DFT results

a Ti monomer at a close-packed step on Au(100) was studied in r²SCAN+rVV10 (remark: this method missed its lab check on metal adatoms; the adatom is metastable, as it's lower once it enters or rearranges the surface), where its E$_{ads}$(step foot) relative to the gas-phase atom (negative = exothermic) equals -4.703 eV. Within r²SCAN+rVV10, a single Ru adatom at an A step (with a square microfacet) of Mg(0001) (remark: this method missed its lab check on metal adatoms; the adatom is metastable, as it's lower once it enters or rearranges the surface) is found to have an E$_{ads}$(step foot) relative to the gas-phase atom (negative = exothermic) of -4.512 eV. Within RPBE, an isolated Mn adatom at the A-type step (square microfacet) of Pd(111) (remark: the same calculation in r2SCAN+rVV10 missed its lab check on metal adatoms; the slab's magnetism may be an artefact) is found to have an E$_{ads}$(step foot) relative to the gas-phase atom (negative = exothermic) of -3.829 eV. a Cr monomer at a close-packed step on Ni(100) was studied in RPBE (remark: the same calculation in r2SCAN+rVV10 missed its lab check on metal adatoms), where its E$_{ads}$(step foot) relative to the gas-phase atom (negative = exothermic) equals -3.034 eV. a single Mo adatom at a B step (with a triangular microfacet) of fcc Co(111) was studied in RPBE (remark: the same calculation in r2SCAN+rVV10 missed its lab check on metal adatoms; the adatom is metastable, as it's lower once it enters or rearranges the surface; functionals disagree on its spin), where its E$_{ads}$(step foot) relative to the gas-phase atom (negative = exothermic) equals -3.925 eV. a single Zr adatom at a B step (with a triangular microfacet) of Cu(111) was studied in r²SCAN+rVV10 (remark: this method missed its lab check on metal adatoms; the adatom is metastable, as it's lower once it enters or rearranges the surface), where its E$_{ads}$(step foot) relative to the gas-phase atom (negative = exothermic) equals -5.322 eV. Within RPBE, a lone Hf adatom on stepped Pt(111) at the B step (triangular microfacet) (remark: the same calculation in r2SCAN+rVV10 missed its lab check on metal adatoms; the adatom is metastable, as it's lower once it enters or rearranges the surface; the program warned about an electronic state) is found to have an E$_{ads}$(step foot) relative to the gas-phase atom (negative = exothermic) of -8.386 eV. a single Cr adatom at an A step (with a square microfacet) of Rh(111) was studied in r²SCAN+rVV10 (remark: this method missed its lab check on metal adatoms; the slab's magnetism may be an artefact), where its E$_{ads}$(step foot) relative to the gas-phase atom (negative = exothermic) equals -4.227 eV.